Q: What does LDA give for anatase TiO₂:V,N (2 V replacing Ti, 2 N replacing O, 8-formula-unit cell) (minimum-energy configuration among those examined, no residual stress, sp. gr. P21, anatase parent-cell axes (a ≤ b), monodomain at constant strain and 0 K) (remark: the same calculation in r2SCAN+rVV10 missed its lab check; the cell is polar, so this may be a frozen ferroelectric's response)?
A: The lowest principal static permittivity is 26.8, the middle principal static permittivity is 42.0 and the highest principal static permittivity is 48.2.

Task: estimate the rev-vdW-DF2 result for Br in place of one Mo atom 4.0 Å below the stepped Mo(321) surface.
Answer: height of Br above the clean surface's top atoms -3.97 Å, displacement of Br from the lattice site 0.09 Å, distance from Br to the nearest Mo 2.67 Å, Bader charge of Br -0.62 e and largest displacement of a host atom 0.09 Å